Compound & Case & Functional & Remark & Result \\
\hline
HfCp2Me2 adsorbed on bare Co(0001) & coverage 1.19 per nm², intact & r²SCAN+rVV10 & - & slab deformation energy 0.04 eV; deformation energy of the adsorbate 1.32 eV; interaction energy of the deformed adsorbate and surface -2.67 eV; change in nonlocal dispersion energy on adsorption -0.80 eV \\
GaMe3 adsorbed on TiN(111), with a full layer of NH in the places of the next N & coverage 1.08 per nm², intact & r²SCAN+rVV10 & an idealized termination & slab deformation energy 0.04 eV; deformation energy of the adsorbate 0.04 eV; interaction energy of the deformed adsorbate and surface -0.69 eV; change in nonlocal dispersion energy on adsorption -0.39 eV \\
Cl adatom on amorphous Al2O3 with 7.2 OH/nm² & coverage 0.90 per nm² & r²SCAN+rVV10 & one small patch, and a learned potential made the glass; the surface is metastable, as it has a lower form; a bond of the surface opens & slab deformation energy 0.19 eV; interaction energy of the deformed adsorbate and surface -1.34 eV; change in nonlocal dispersion energy on adsorption -0.18 eV; ZPE change on adsorption 0.02 eV; highest-frequency harmonic mode of the adsorbate 170 1/cm \\
SiH3(NMe2) adsorbed on hydroxylated anatase TiO2(001), with 4.7 terminal OH per nm² & coverage 0.78 per nm², intact & r²SCAN+rVV10 & the real surface's reconstruction is left out & slab deformation energy 1.45 eV; deformation energy of the adsorbate 2.34 eV; interaction energy of the deformed adsorbate and surface -4.84 eV; change in nonlocal dispersion energy on adsorption -0.51 eV \\
SiCl4 adsorbed on Ge(100)-(2×1), with one H on each dimer atom & coverage 0.78 per nm², intact & r²SCAN+rVV10 & - & slab deformation energy 0.02 eV; deformation energy of the adsorbate 0.00 eV; interaction energy of the deformed adsorbate and surface -0.36 eV; change in nonlocal dispersion energy on adsorption -0.30 eV; ZPE change on adsorption 0.01 eV; highest-frequency harmonic mode of the adsorbate 608 1/cm \\
MoOCl4 adsorption complex on OH-covered amorphous SiO2, with 4.1 OH groups/nm² & coverage 0.69 per nm², intact & r²SCAN+rVV10 & one small patch, and a learned potential made the glass; the surface is metastable, as it has a lower form & slab deformation energy 0.12 eV; deformation energy of the adsorbate 0.23 eV; interaction energy of the deformed adsorbate and surface -1.31 eV; change in nonlocal dispersion energy on adsorption -0.31 eV; ZPE change on adsorption 0.02 eV; highest-frequency harmonic mode of the adsorbate 1047 1/cm \\
Mo(CO)6 on fluorinated β-Ga2O3(010) (2.9 terminal F and 8.7 bridging F per nm²) & coverage 0.73 per nm², intact & r²SCAN+rVV10 & the surface is metastable, as it has a lower form & slab deformation energy 0.11 eV; deformation energy of the adsorbate 0.09 eV; interaction energy of the deformed adsorbate and surface -1.28 eV; change in nonlocal dispersion energy on adsorption -0.53 eV \\
HBr adsorbed on β-Si3N4(0001) with 6.0 F and 6.0 NH per nm² & coverage 0.67 per nm², intact & r²SCAN+rVV10 & - & slab deformation energy 0.01 eV; deformation energy of the adsorbate 0.00 eV; interaction energy of the deformed adsorbate and surface -0.27 eV; change in nonlocal dispersion energy on adsorption -0.14 eV; ZPE change on adsorption 0.03 eV; highest-frequency harmonic mode of the adsorbate 2616 1/cm \\
BCl3 adsorbed on hydroxylated monoclinic HfO2(-111), with 2.3 terminal OH, 2.3 bridging OH and 2.3 H2O per nm² & coverage 0.76 per nm², intact & r²SCAN+rVV10 & partly dissociated, with a bond stretched by over 18%; a bond of the surface opens & slab deformation energy 2.33 eV; deformation energy of the adsorbate 2.42 eV; interaction energy of the deformed adsorbate and surface -6.84 eV; change in nonlocal dispersion energy on adsorption -0.46 eV; ZPE change on adsorption 0.03 eV; highest-frequency harmonic mode of the adsorbate 1195 1/cm \\
NMe3 adsorbed on Si(100)-(2×1), with one Cl on each dimer atom & coverage 0.85 per nm², intact & r²SCAN+rVV10 & - & slab deformation energy 0.01 eV; deformation energy of the adsorbate 0.00 eV; interaction energy of the deformed adsorbate and surface -0.29 eV; change in nonlocal dispersion energy on adsorption -0.18 eV \\
CH4 on bare θ-phase TaN(0001) terminating in Ta & coverage 1.12 per nm², intact & r²SCAN+rVV10 & the surface is metastable, as it has a lower form & slab deformation energy 0.00 eV; deformation energy of the adsorbate 0.00 eV; interaction energy of the deformed adsorbate and surface -0.13 eV; change in nonlocal dispersion energy on adsorption -0.11 eV; ZPE change on adsorption 0.00 eV; highest-frequency harmonic mode of the adsorbate 3142 1/cm \\
TiCl4 on fluorinated cubic bixbyite Y2O3(111) at 9.3 F nm⁻² & coverage 0.52 per nm², intact & r²SCAN+rVV10 & one of several forms of this termination & slab deformation energy 1.71 eV; deformation energy of the adsorbate 2.67 eV; interaction energy of the deformed adsorbate and surface -6.87 eV; change in nonlocal dispersion energy on adsorption -0.49 eV; ZPE change on adsorption 0.03 eV; highest-frequency harmonic mode of the adsorbate 789 1/cm \\
2,2,6,6-tetramethyl-3,5-heptanedione (enol) adsorbed on Ru(0001), with a full layer of H in fcc hollows & coverage 0.63 per nm², intact & r²SCAN+rVV10 & - & slab deformation energy 0.00 eV; deformation energy of the adsorbate 0.08 eV; interaction energy of the deformed adsorbate and surface -0.87 eV; change in nonlocal dispersion energy on adsorption -0.71 eV \\
CH3F adsorbed on the clean Ir(111) surface & coverage 0.98 per nm², intact & r²SCAN+rVV10 & - & slab deformation energy 0.00 eV; deformation energy of the adsorbate 0.00 eV; interaction energy of the deformed adsorbate and surface -0.34 eV; change in nonlocal dispersion energy on adsorption -0.20 eV; ZPE change on adsorption 0.02 eV; highest-frequency harmonic mode of the adsorbate 3135 1/cm \\
Cl2 adsorbed on amorphous InGaZnO4 with 6.9 OH per nm² & coverage 0.86 per nm², intact & r²SCAN+rVV10 & one small patch, and a learned potential made the glass; the surface is metastable, as it has a lower form & slab deformation energy 0.19 eV; deformation energy of the adsorbate 0.12 eV; interaction energy of the deformed adsorbate and surface -0.95 eV; change in nonlocal dispersion energy on adsorption -0.19 eV; ZPE change on adsorption 0.02 eV; highest-frequency harmonic mode of the adsorbate 381 1/cm \\
SiH2Cl2 on the bare RuAl(110) surface & coverage 1.00 per nm², intact & r²SCAN+rVV10 & at best metastable, as a reacted form is lower in r2SCAN+rVV10 & slab deformation energy 0.07 eV; deformation energy of the adsorbate 0.01 eV; interaction energy of the deformed adsorbate and surface -0.97 eV; change in nonlocal dispersion energy on adsorption -0.38 eV; ZPE change on adsorption 0.02 eV; highest-frequency harmonic mode of the adsorbate 2273 1/cm \\
MeOH adsorbed on GaN(0001), with NH2 on three in four of the top Ga atoms and NH3 on the rest & coverage 0.95 per nm², intact & r²SCAN+rVV10 & the slab has an unscreened polarization field & slab deformation energy 0.08 eV; deformation energy of the adsorbate 0.01 eV; interaction energy of the deformed adsorbate and surface -0.53 eV; change in nonlocal dispersion energy on adsorption -0.14 eV; ZPE change on adsorption 0.04 eV; highest-frequency harmonic mode of the adsorbate 3302 1/cm \\
HBr adsorbed on bare Rh(111) & coverage 1.01 per nm², intact & r²SCAN+rVV10 & at best metastable, as a reacted form is lower in r2SCAN+rVV10 & slab deformation energy 0.04 eV; deformation energy of the adsorbate 0.01 eV; interaction energy of the deformed adsorbate and surface -0.62 eV; change in nonlocal dispersion energy on adsorption -0.23 eV; ZPE change on adsorption 0.02 eV; highest-frequency harmonic mode of the adsorbate 2425 1/cm \\
NH3 adsorbed on bare Cu(100) & coverage 0.99 per nm², intact & r²SCAN+rVV10 & - & slab deformation energy 0.06 eV; deformation energy of the adsorbate 0.00 eV; interaction energy of the deformed adsorbate and surface -0.95 eV; change in nonlocal dispersion energy on adsorption -0.15 eV; ZPE change on adsorption 0.09 eV; highest-frequency harmonic mode of the adsorbate 3547 1/cm \\
BuSH adsorbed on bare W(110) & coverage 0.88 per nm², intact & r²SCAN+rVV10 & at best metastable, as a reacted form is lower in r2SCAN+rVV10 & slab deformation energy 0.10 eV; deformation energy of the adsorbate 0.06 eV; interaction energy of the deformed adsorbate and surface -2.32 eV; change in nonlocal dispersion energy on adsorption -0.54 eV \\
pyridine adsorbed on hydroxylated rutile SnO2(110), with 4.7 terminal OH and 4.7 bridging OH per nm² & coverage 0.78 per nm², intact & r²SCAN+rVV10 & - & slab deformation energy 0.17 eV; deformation energy of the adsorbate 0.01 eV; interaction energy of the deformed adsorbate and surface -0.92 eV; change in nonlocal dispersion energy on adsorption -0.34 eV \\
CF2 adsorbed on 4H-SiC(0001), with one OH on each top Si atom & coverage 1.02 per nm², intact & r²SCAN+rVV10 & an idealized termination; at best metastable, as a reacted form is lower in r2SCAN+rVV10 & slab deformation energy 0.15 eV; deformation energy of the adsorbate 0.00 eV; interaction energy of the deformed adsorbate and surface -0.51 eV; change in nonlocal dispersion energy on adsorption -0.15 eV; ZPE change on adsorption 0.05 eV; highest-frequency harmonic mode of the adsorbate 1234 1/cm \\
hexafluoroacetylacetone (enol) adsorbed on hydroxylated monoclinic ZrO2(-111), with 4.5 bridging OH per nm² & coverage 0.75 per nm², intact & r²SCAN+rVV10 & at best metastable, as a reacted form is lower in r2SCAN+rVV10; a bond of the surface opens & slab deformation energy 1.60 eV; deformation energy of the adsorbate 1.75 eV; interaction energy of the deformed adsorbate and surface -4.99 eV; change in nonlocal dispersion energy on adsorption -0.57 eV \\
AsH3 on a suspended single layer of MoS2 & coverage 0.72 per nm², intact & r²SCAN+rVV10 & - & slab deformation energy 0.00 eV; deformation energy of the adsorbate 0.00 eV; interaction energy of the deformed adsorbate and surface -0.19 eV; change in nonlocal dispersion energy on adsorption -0.13 eV; ZPE change on adsorption 0.02 eV; highest-frequency harmonic mode of the adsorbate 2197 1/cm \\